{"formula": "Mg₂ZnN₂", "sg": "C2/m", "case": "temperature: 300 K", "xc": "r²SCAN", "a-axis lattice thermal conductivity [W/m-K]": 8.9, "lattice thermal conductivity κ_l in the b direction [W/m-K]": 8.6, "lattice thermal conductivity κ_l in the c direction [W/m-K]": 8.9}
{"formula": "BaCrF₅", "sg": "P2₁2₁2₁", "case": "temperature: 600 K", "xc": "r2SCAN+U", "a-axis lattice thermal conductivity [W/m-K]": 0.87, "lattice thermal conductivity κ_l in the b direction [W/m-K]": 0.85, "lattice thermal conductivity κ_l in the c direction [W/m-K]": 0.97}
{"formula": "Rb2NaMnO4", "sg": "P21/m", "case": "at 300 K", "xc": "r2SCAN+U", "a-axis lattice thermal conductivity [W/m-K]": 0.75, "lattice thermal conductivity κ_l in the b direction [W/m-K]": 0.76, "lattice thermal conductivity κ_l in the c direction [W/m-K]": 0.70}
{"formula": "BaAs₂O₆", "sg": "P6₃/mcm", "case": "temperature: 600 K", "xc": "r²SCAN", "a-axis lattice thermal conductivity [W/m-K]": 7.7, "lattice thermal conductivity κ_l in the b direction [W/m-K]": 7.7, "lattice thermal conductivity κ_l in the c direction [W/m-K]": 3.2}
{"formula": "Mg₃NF₃", "sg": "Pm3̄m", "case": "temperature: 300 K", "xc": "r²SCAN", "κ_ph [W/m-K]": 19, "isotopically pure lattice thermal conductivity [W/m-K]": 20, "lattice thermal conductivity at a grain size of 100 nm [W/m-K]": 12, "thermal diffusivity α (lattice only) [mm²/s]": 6.2, "constant-volume heat capacity [MJ/(m³ K)]": 3.10, "heat-capacity-weighted anharmonic phonon linewidth as a percentage of frequency": 1.6}
{"formula": "Sr₂RhO₄", "sg": "I4₁/acd", "case": "temperature: 600 K", "xc": "r²SCAN", "a-axis lattice thermal conductivity [W/m-K]": 1.8, "lattice thermal conductivity κ_l in the b direction [W/m-K]": 1.8, "lattice thermal conductivity κ_l in the c direction [W/m-K]": 1.6}
{"formula": "Ba₄Mn₃HfO₁₂", "sg": "R3̄m", "case": "temperature: 600 K", "xc": "r2SCAN+U", "κ_ph [W/m-K]": 2.9, "isotopically pure lattice thermal conductivity [W/m-K]": 2.9, "lattice thermal conductivity at a grain size of 100 nm [W/m-K]": 2.4, "thermal diffusivity α (lattice only) [mm²/s]": 0.99, "constant-volume heat capacity [MJ/(m³ K)]": 2.91, "heat-capacity-weighted anharmonic phonon linewidth as a percentage of frequency": 3.0}
{"formula": "SrAl₄O₇", "sg": "C2/c", "case": "temperature: 300 K", "xc": "r²SCAN", "a-axis lattice thermal conductivity [W/m-K]": 7.1, "lattice thermal conductivity κ_l in the b direction [W/m-K]": 7.0, "lattice thermal conductivity κ_l in the c direction [W/m-K]": 11}